Relaxed structures from a DFT study of AlHI adsorbed on Al-terminated Ni2Al3(10-11)

They can include metastable forms and reference structures, such as a clean host or a free molecule. Learned potentials proposed many of the starting structures, and made any amorphous part.

A slab (Al61HINi30), relaxed in rev-vdW-DF2 with the first 50 atoms held:
93
Lattice="11.7163 0 0 -5.5533 10.3166 0 0 0 25" pbc="T T F"
Al 5.361 1.13 6
Al 1.908 3.193 6
Al -1.546 5.256 6
Al 6.716 7.32 6
Al 3.262 9.383 6
Al 2.685 0.572 6.107
Al 8.154 1.882 6.054
Al -0.769 2.635 6.107
Al 4.7 3.946 6.054
Al 7.493 4.698 6.107
Al 1.246 6.009 6.054
Al 4.039 6.762 6.107
Al -2.208 8.072 6.054
Al 0.585 8.825 6.107
Al 6.055 10.136 6.054
Ni 9.837 0.777 7.418
Ni 6.383 2.841 7.418
Ni 2.929 4.904 7.418
Ni -0.524 6.967 7.418
Ni -3.978 9.031 7.418
Ni 7.162 0.221 7.528
Ni 3.708 2.284 7.528
Ni 0.254 4.348 7.528
Ni -3.2 6.411 7.528
Ni 5.063 8.474 7.528
Al 2.598 0.427 8.839
Al -0.856 2.49 8.839
Al 7.407 4.553 8.839
Al 3.953 6.617 8.839
Al 0.499 8.68 8.839
Al 5.391 1.179 8.892
Al 8.184 1.932 8.946
Al 1.937 3.243 8.892
Al 4.73 3.995 8.946
Al -1.517 5.306 8.892
Al 1.276 6.059 8.946
Al 6.746 7.369 8.892
Al -2.178 8.122 8.946
Al 3.292 9.433 8.892
Al 6.085 10.185 8.946
Ni 7.074 0.074 10.257
Ni 3.62 2.138 10.257
Ni 0.166 4.201 10.257
Ni -3.287 6.264 10.257
Ni 4.975 8.328 10.257
Ni 0.945 1.582 10.366
Ni 9.207 3.645 10.366
Ni 5.753 5.708 10.366
Ni 2.299 7.771 10.366
Ni -1.155 9.835 10.366
Al 8.117 1.791 11.64
Al 4.646 3.86 11.64
Al 1.197 5.921 11.64
Al -2.27 7.996 11.64
Al 2.613 0.443 11.71
Al -0.848 2.511 11.709
Al 7.416 4.566 11.7
Al 3.979 6.661 11.739
Al 0.506 8.695 11.7
Al 5.997 10.038 11.668
Al 5.422 1.22 11.765
Al 1.958 3.277 11.765
Al -1.496 5.353 11.765
Al 6.771 7.4 11.795
Al 3.306 9.47 11.795
Ni 0.844 1.412 13.184
Ni 9.088 3.482 13.188
Ni 5.637 5.522 13.165
Ni 2.191 7.581 13.166
Ni -1.242 9.653 13.188
Ni 9.906 0.859 13.25
Ni 6.444 2.915 13.27
Ni 2.966 4.965 13.259
Ni -0.488 7.056 13.27
Ni -3.939 9.13 13.25
Al 8.018 1.594 14.411
Al 4.551 3.676 14.421
Al 7.517 4.787 14.448
Al 1.08 5.749 14.421
Al -2.396 7.817 14.412
Al 0.653 8.888 14.448
Al 2.729 0.617 14.471
Al 5.361 1.106 14.462
Al -0.749 2.696 14.471
Al 1.893 3.168 14.475
Al -1.567 5.245 14.462
Al 4.015 6.72 14.536
Al 6.668 7.317 14.526
Al 3.284 9.339 14.526
Al 5.993 10.033 14.576
H 5.909 9.89 16.298
Al 4.991 8.35 16.38
I 4.8 8.018 18.87

A slab (Al61HINi30), relaxed in rev-vdW-DF2 with the first 50 atoms held:
93
Lattice="11.7163 0 0 -5.5533 10.3166 0 0 0 25" pbc="T T F"
Al 5.361 1.13 6
Al 1.908 3.193 6
Al -1.546 5.256 6
Al 6.716 7.32 6
Al 3.262 9.383 6
Al 2.685 0.572 6.107
Al 8.154 1.882 6.054
Al -0.769 2.635 6.107
Al 4.7 3.946 6.054
Al 7.493 4.698 6.107
Al 1.246 6.009 6.054
Al 4.039 6.762 6.107
Al -2.208 8.072 6.054
Al 0.585 8.825 6.107
Al 6.055 10.136 6.054
Ni 9.837 0.777 7.418
Ni 6.383 2.841 7.418
Ni 2.929 4.904 7.418
Ni -0.524 6.967 7.418
Ni -3.978 9.031 7.418
Ni 7.162 0.221 7.528
Ni 3.708 2.284 7.528
Ni 0.254 4.348 7.528
Ni -3.2 6.411 7.528
Ni 5.063 8.474 7.528
Al 2.598 0.427 8.839
Al -0.856 2.49 8.839
Al 7.407 4.553 8.839
Al 3.953 6.617 8.839
Al 0.499 8.68 8.839
Al 5.391 1.179 8.892
Al 8.184 1.932 8.946
Al 1.937 3.243 8.892
Al 4.73 3.995 8.946
Al -1.517 5.306 8.892
Al 1.276 6.059 8.946
Al 6.746 7.369 8.892
Al -2.178 8.122 8.946
Al 3.292 9.433 8.892
Al 6.085 10.185 8.946
Ni 7.074 0.074 10.257
Ni 3.62 2.138 10.257
Ni 0.166 4.201 10.257
Ni -3.287 6.264 10.257
Ni 4.975 8.328 10.257
Ni 0.945 1.582 10.366
Ni 9.207 3.645 10.366
Ni 5.753 5.708 10.366
Ni 2.299 7.771 10.366
Ni -1.155 9.835 10.366
Al 8.129 1.8 11.642
Al 4.652 3.862 11.649
Al 1.196 5.927 11.649
Al -2.268 8.011 11.642
Al 7.426 4.569 11.706
Al 3.974 6.652 11.729
Al 0.504 8.705 11.706
Al 5.992 10.03 11.659
Al 2.641 0.475 11.755
Al 5.442 1.221 11.76
Al -0.833 2.55 11.755
Al 1.959 3.279 11.77
Al -1.504 5.371 11.76
Al 6.78 7.4 11.761
Al 3.302 9.477 11.761
Ni 0.831 1.391 13.078
Ni 9.902 0.837 13.245
Ni 9.104 3.459 13.235
Ni 5.644 5.525 13.203
Ni 2.189 7.589 13.203
Ni -3.956 9.116 13.245
Ni -1.27 9.656 13.235
Ni 6.463 2.937 13.255
Ni 2.977 4.983 13.273
Ni -0.477 7.083 13.255
Al 5.306 1.154 14.449
Al 7.986 1.555 14.402
Al 4.548 3.672 14.423
Al 7.562 4.825 14.445
Al -1.499 5.22 14.449
Al 1.078 5.745 14.423
Al 6.628 7.366 14.448
Al -2.416 7.769 14.402
Al 0.664 8.946 14.445
Al 3.344 9.327 14.448
Al 1.877 3.142 14.466
Al 4.044 6.769 14.511
Al 2.658 0.567 14.595
Al -0.76 2.609 14.595
Al 5.987 10.022 14.6
H 0.069 0.117 16.263
Al 0.963 1.611 16.474
I 1.114 1.865 18.988

A slab (Al61HINi30), relaxed in rev-vdW-DF2 with the first 50 atoms held:
93
Lattice="11.7163 0 0 -5.5533 10.3166 0 0 0 25" pbc="T T F"
Al 5.361 1.13 6
Al 1.908 3.193 6
Al -1.546 5.256 6
Al 6.716 7.32 6
Al 3.262 9.383 6
Al 2.685 0.572 6.107
Al 8.154 1.882 6.054
Al -0.769 2.635 6.107
Al 4.7 3.946 6.054
Al 7.493 4.698 6.107
Al 1.246 6.009 6.054
Al 4.039 6.762 6.107
Al -2.208 8.072 6.054
Al 0.585 8.825 6.107
Al 6.055 10.136 6.054
Ni 9.837 0.777 7.418
Ni 6.383 2.841 7.418
Ni 2.929 4.904 7.418
Ni -0.524 6.967 7.418
Ni -3.978 9.031 7.418
Ni 7.162 0.221 7.528
Ni 3.708 2.284 7.528
Ni 0.254 4.348 7.528
Ni -3.2 6.411 7.528
Ni 5.063 8.474 7.528
Al 2.598 0.427 8.839
Al -0.856 2.49 8.839
Al 7.407 4.553 8.839
Al 3.953 6.617 8.839
Al 0.499 8.68 8.839
Al 5.391 1.179 8.892
Al 8.184 1.932 8.946
Al 1.937 3.243 8.892
Al 4.73 3.995 8.946
Al -1.517 5.306 8.892
Al 1.276 6.059 8.946
Al 6.746 7.369 8.892
Al -2.178 8.122 8.946
Al 3.292 9.433 8.892
Al 6.085 10.185 8.946
Ni 7.074 0.074 10.257
Ni 3.62 2.138 10.257
Ni 0.166 4.201 10.257
Ni -3.287 6.264 10.257
Ni 4.975 8.328 10.257
Ni 0.945 1.582 10.366
Ni 9.207 3.645 10.366
Ni 5.753 5.708 10.366
Ni 2.299 7.771 10.366
Ni -1.155 9.835 10.366
Al 8.104 1.802 11.637
Al 1.2 5.929 11.642
Al -2.259 7.984 11.631
Al 6.008 10.053 11.647
Al 2.625 0.473 11.749
Al -0.843 2.506 11.711
Al 4.641 3.848 11.667
Al 7.422 4.568 11.699
Al 3.955 6.636 11.707
Al 0.511 8.706 11.708
Al 5.431 1.217 11.761
Al 1.954 3.301 11.766
Al -1.492 5.344 11.773
Al 6.763 7.398 11.755
Al 3.316 9.474 11.771
Ni 0.856 1.396 13.233
Ni 6.427 2.941 13.239
Ni 9.107 3.456 13.2
Ni 5.645 5.527 13.173
Ni 2.179 7.614 13.191
Ni -3.956 9.063 13.225
Ni -1.283 9.65 13.18
Ni 9.877 0.863 13.269
Ni 2.991 4.986 13.263
Ni -0.464 7.048 13.261
Al 7.942 1.6 14.397
Al 1.109 5.741 14.411
Al -2.375 7.77 14.402
Al 5.882 9.861 14.425
Al 5.257 1.172 14.456
Al -0.717 2.694 14.463
Al 1.957 3.165 14.505
Al 7.539 4.756 14.455
Al -1.53 5.223 14.479
Al 4.051 6.815 14.467
Al 6.684 7.286 14.463
Al 0.599 8.934 14.461
Al 3.234 9.372 14.473
Al 2.611 0.385 14.597
Al 4.628 3.807 14.557
H 2.085 3.015 16.274
Al 3.479 1.981 16.43
I 4.902 4.116 17.386

A slab (Al61HINi30), relaxed in rev-vdW-DF2 with the first 50 atoms held:
93
Lattice="11.7163 0 0 -5.5533 10.3166 0 0 0 25" pbc="T T F"
Al 5.361 1.13 6
Al 1.908 3.193 6
Al -1.546 5.256 6
Al 6.716 7.32 6
Al 3.262 9.383 6
Al 2.685 0.572 6.107
Al 8.154 1.882 6.054
Al -0.769 2.635 6.107
Al 4.7 3.946 6.054
Al 7.493 4.698 6.107
Al 1.246 6.009 6.054
Al 4.039 6.762 6.107
Al -2.208 8.072 6.054
Al 0.585 8.825 6.107
Al 6.055 10.136 6.054
Ni 9.837 0.777 7.418
Ni 6.383 2.841 7.418
Ni 2.929 4.904 7.418
Ni -0.524 6.967 7.418
Ni -3.978 9.031 7.418
Ni 7.162 0.221 7.528
Ni 3.708 2.284 7.528
Ni 0.254 4.348 7.528
Ni -3.2 6.411 7.528
Ni 5.063 8.474 7.528
Al 2.598 0.427 8.839
Al -0.856 2.49 8.839
Al 7.407 4.553 8.839
Al 3.953 6.617 8.839
Al 0.499 8.68 8.839
Al 5.391 1.179 8.892
Al 8.184 1.932 8.946
Al 1.937 3.243 8.892
Al 4.73 3.995 8.946
Al -1.517 5.306 8.892
Al 1.276 6.059 8.946
Al 6.746 7.369 8.892
Al -2.178 8.122 8.946
Al 3.292 9.433 8.892
Al 6.085 10.185 8.946
Ni 7.074 0.074 10.257
Ni 3.62 2.138 10.257
Ni 0.166 4.201 10.257
Ni -3.287 6.264 10.257
Ni 4.975 8.328 10.257
Ni 0.945 1.582 10.366
Ni 9.207 3.645 10.366
Ni 5.753 5.708 10.366
Ni 2.299 7.771 10.366
Ni -1.155 9.835 10.366
Al 8.104 1.801 11.636
Al 4.646 3.866 11.641
Al 6.015 10.048 11.643
Al 2.619 0.453 11.718
Al -0.844 2.51 11.705
Al 7.427 4.582 11.716
Al 1.187 5.921 11.681
Al 3.966 6.652 11.725
Al -2.252 7.974 11.679
Al 0.503 8.688 11.716
Al 5.413 1.23 11.753
Al 1.964 3.279 11.761
Al -1.486 5.353 11.765
Al 6.77 7.415 11.752
Al 3.327 9.479 11.752
Ni 0.84 1.398 13.184
Ni 9.083 3.434 13.202
Ni 5.646 5.534 13.184
Ni 2.186 7.589 13.206
Ni -1.264 9.667 13.193
Ni 9.909 0.87 13.268
Ni 6.433 2.939 13.257
Ni 2.979 4.978 13.253
Ni -0.462 7.071 13.343
Ni -3.911 9.093 13.266
Al 5.279 1.177 14.436
Al 7.937 1.516 14.385
Al -0.694 2.752 14.444
Al 4.562 3.73 14.435
Al -1.596 5.25 14.434
Al 6.718 7.292 14.44
Al 3.333 9.332 14.434
Al 5.933 9.879 14.423
Al 2.695 0.595 14.493
Al 1.937 3.142 14.457
Al 7.53 4.764 14.473
Al 1.135 5.692 14.538
Al 4.06 6.79 14.498
Al 0.668 8.992 14.476
Al -2.337 7.891 14.572
H 0.615 8.683 16.177
Al 0.09 7.048 16.44
I -2.24 8.077 17.413

A slab (Al61HINi30), relaxed in rev-vdW-DF2 with the first 50 atoms held:
93
Lattice="11.7163 0 0 -5.5533 10.3166 0 0 0 25" pbc="T T F"
Al 5.361 1.13 6
Al 1.908 3.193 6
Al -1.546 5.256 6
Al 6.716 7.32 6
Al 3.262 9.383 6
Al 2.685 0.572 6.107
Al 8.154 1.882 6.054
Al -0.769 2.635 6.107
Al 4.7 3.946 6.054
Al 7.493 4.698 6.107
Al 1.246 6.009 6.054
Al 4.039 6.762 6.107
Al -2.208 8.072 6.054
Al 0.585 8.825 6.107
Al 6.055 10.136 6.054
Ni 9.837 0.777 7.418
Ni 6.383 2.841 7.418
Ni 2.929 4.904 7.418
Ni -0.524 6.967 7.418
Ni -3.978 9.031 7.418
Ni 7.162 0.221 7.528
Ni 3.708 2.284 7.528
Ni 0.254 4.348 7.528
Ni -3.2 6.411 7.528
Ni 5.063 8.474 7.528
Al 2.598 0.427 8.839
Al -0.856 2.49 8.839
Al 7.407 4.553 8.839
Al 3.953 6.617 8.839
Al 0.499 8.68 8.839
Al 5.391 1.179 8.892
Al 8.184 1.932 8.946
Al 1.937 3.243 8.892
Al 4.73 3.995 8.946
Al -1.517 5.306 8.892
Al 1.276 6.059 8.946
Al 6.746 7.369 8.892
Al -2.178 8.122 8.946
Al 3.292 9.433 8.892
Al 6.085 10.185 8.946
Ni 7.074 0.074 10.257
Ni 3.62 2.138 10.257
Ni 0.166 4.201 10.257
Ni -3.287 6.264 10.257
Ni 4.975 8.328 10.257
Ni 0.945 1.582 10.366
Ni 9.207 3.645 10.366
Ni 5.753 5.708 10.366
Ni 2.299 7.771 10.366
Ni -1.155 9.835 10.366
Al 8.108 1.793 11.637
Al 4.649 3.864 11.644
Al 1.196 5.922 11.629
Al -2.262 7.99 11.647
Al 2.607 0.437 11.709
Al -0.847 2.507 11.696
Al 7.418 4.57 11.707
Al 0.512 8.701 11.702
Al 5.996 10.036 11.692
Al 5.416 1.222 11.758
Al 1.958 3.277 11.763
Al -1.492 5.347 11.763
Al 3.983 6.67 11.758
Al 6.777 7.415 11.772
Al 3.314 9.477 11.766
Ni 9.901 0.865 13.229
Ni 0.843 1.413 13.193
Ni 9.095 3.465 13.182
Ni 2.965 4.963 13.249
Ni 5.645 5.541 13.201
Ni 2.185 7.576 13.161
Ni -1.24 9.662 13.177
Ni 6.44 2.904 13.257
Ni -0.485 7.056 13.255
Ni -3.943 9.114 13.265
Al 8.025 1.595 14.419
Al 4.56 3.686 14.426
Al 1.061 5.724 14.402
Al -2.347 7.866 14.436
Al 2.727 0.609 14.471
Al 5.371 1.1 14.457
Al -0.736 2.721 14.451
Al 1.909 3.162 14.465
Al 7.507 4.723 14.463
Al -1.603 5.268 14.464
Al 6.748 7.291 14.54
Al 0.651 8.871 14.461
Al 3.294 9.342 14.471
Al 3.958 6.685 14.587
Al 5.974 10.035 14.59
H 6.515 7.381 16.271
Al 5.025 8.309 16.366
I 4.553 8.625 18.82
